{"formula": "CaNp4O12", "sg": "C2/m, No. 12", "xc": "r2SCAN meta-GGA", "effective mass of holes in the b direction [m_0]": 22, "valence-band hole effective mass at an angle of 2° to the reciprocal axis c* [m_0]": 24}
{"formula": "Rb2CoH5", "sg": "P4/mmm", "xc": "r2SCAN meta-GGA", "ab-plane hole mass [m_0]": 36, "hole eff. mass (c direction) [m_0]": 13}
{"formula": "LaInO3", "sg": "Imma", "xc": "r2SCAN meta-GGA", "hole eff. mass (a direction) [m_0]": 0.54, "hole eff. mass (c direction) [m_0]": 0.81, "effective mass of holes in the b direction [m_0]": 36}
{"formula": "NaSr2YSe4", "sg": "P2/m", "xc": "r2SCAN+rVV10", "effective mass of holes in the b direction [m_0]": 0.63, "effective mass of holes at 3° to the a-axis [m_0]": 1.1, "valence-band hole effective mass at an angle of 3° to the reciprocal axis c* [m_0]": 1.8}
{"formula": "Sr(IO3)2·H2O", "sg": "C2/c, No. 15", "xc": "r2SCAN meta-GGA", "mh* (5° from c) [m_0]": 2.0, "m* of holes at 5° from the normal to (100) [m_0]": 4.3, "effective mass of holes in the b direction [m_0]": 7.0}
{"formula": "Cs2CuSb", "sg": "Cmcm, No. 63", "xc": "r2SCAN+rVV10", "hole eff. mass (a direction) [m_0]": 1.3, "hole eff. mass (c direction) [m_0]": 2.6, "effective mass of holes in the b direction [m_0]": 7.7}
{"formula": "Bi2OS2", "sg": "Ibam, No. 72", "xc": "r2SCAN+rVV10", "effective mass of holes in the b direction [m_0]": 0.30, "hole eff. mass (c direction) [m_0]": 0.79, "hole eff. mass (a direction) [m_0]": 1.2}
{"formula": "CsSb2F7", "sg": "C2/c", "xc": "r2SCAN meta-GGA", "mh* (3° from c) [m_0]": 2.8, "effective mass of holes in the b direction [m_0]": 8.8, "m* of holes at 3° from the normal to (100) [m_0]": 24}
{"formula": "Na3GeSe3", "sg": "P21/c", "xc": "r2SCAN+rVV10", "effective mass of holes at 15° to the a-axis [m_0]": 0.61, "effective mass of holes in the b direction [m_0]": 1.6, "valence-band hole effective mass at an angle of 15° to the reciprocal axis c* [m_0]": 2.5}
{"formula": "Cs3Ca2PaS6", "sg": "C2/m, No. 12", "xc": "r2SCAN+rVV10", "effective mass of holes in a direction inclined at 3° to [101] [m_0]": 2.1, "effective mass of holes in the b direction [m_0]": 3.1, "effective mass of holes in a direction inclined at 7° to [10−1] [m_0]": 3.1}
{"formula": "Cs8HBr4Cl3", "sg": "R-3m, No. 166", "xc": "r2SCAN+rVV10", "ab-plane hole mass [m_0]": 16, "hole eff. mass (c direction) [m_0]": 15}
{"formula": "C12H10O2", "sg": "P21/c, No. 14", "xc": "r2SCAN+rVV10", "mh* (3° from c) [m_0]": 2.9, "effective mass of holes in the b direction [m_0]": 5.8, "m* of holes at 3° from the normal to (100) [m_0]": 42}
{"formula": "RaCoTeO6", "sg": "C2, No. 5", "xc": "r2SCAN+U", "effective mass of holes in a direction inclined at 7° to [10−1] [m_0]": 5.4, "effective mass of holes in the b direction [m_0]": 9.8, "effective mass of holes in a direction inclined at 17° to [101] [m_0]": 18}
{"formula": "Sr6AsN2Cl3", "sg": "C2/m, No. 12", "xc": "r2SCAN+rVV10", "effective mass of holes at 9° to the a-axis [m_0]": 4.5, "effective mass of holes in the b direction [m_0]": 4.9, "valence-band hole effective mass at an angle of 9° to the reciprocal axis c* [m_0]": 26}
{"formula": "AmBrF", "sg": "P4/nmm, No. 129", "xc": "r2SCAN meta-GGA", "ab-plane hole mass [m_0]": 28}
{"formula": "WMoTe2Se2", "sg": "P3m1, No. 156", "xc": "r2SCAN+rVV10", "ab-plane hole mass [m_0]": 0.56}
{"formula": "InThNS2", "sg": "P4/nmm, No. 129", "xc": "r2SCAN meta-GGA", "ab-plane hole mass [m_0]": 0.78}
{"formula": "Tl2FeSnCl6", "sg": "P-1", "xc": "r2SCAN+U+rVV10", "effective mass of holes in a direction inclined at 5° to [110] [m_0]": 0.82, "effective mass of holes in a direction inclined at 10° to [1−10] [m_0]": 2.0, "valence-band hole effective mass at an angle of 9° to the reciprocal axis c* [m_0]": 8.1}
{"formula": "AgPt2Se4", "sg": "P2/m", "xc": "r2SCAN meta-GGA", "mh* (14° from c) [m_0]": 0.38, "m* of holes at 14° from the normal to (100) [m_0]": 1.4, "effective mass of holes in the b direction [m_0]": 1.9}
{"formula": "ZrGeTeSe3", "sg": "Cmc21, No. 36", "xc": "r2SCAN+rVV10", "hole eff. mass (c direction) [m_0]": 0.45, "effective mass of holes in the b direction [m_0]": 0.67, "hole eff. mass (a direction) [m_0]": 0.95}
{"formula": "CdIn2UCl8", "sg": "P2/m", "xc": "r2SCAN+U", "effective mass of holes in the b direction [m_0]": 1.1, "valence-band hole effective mass at an angle of 5° to the reciprocal axis c* [m_0]": 1.2, "effective mass of holes at 5° to the a-axis [m_0]": 5.2}
{"formula": "Th2N3H", "sg": "P3m1", "xc": "r2SCAN meta-GGA", "ab-plane hole mass [m_0]": 0.73, "hole eff. mass (c direction) [m_0]": 7.3}
{"formula": "SrHAsO4·H2O", "sg": "Pbca", "xc": "r2SCAN meta-GGA", "hole eff. mass (c direction) [m_0]": 30, "hole eff. mass (a direction) [m_0]": 41}
{"formula": "LiCa2PuS4", "sg": "P2/m, No. 10", "xc": "r2SCAN meta-GGA", "effective mass of holes in the b direction [m_0]": 0.99, "valence-band hole effective mass at an angle of 5° to the reciprocal axis c* [m_0]": 3.2, "effective mass of holes at 5° to the a-axis [m_0]": 4.4}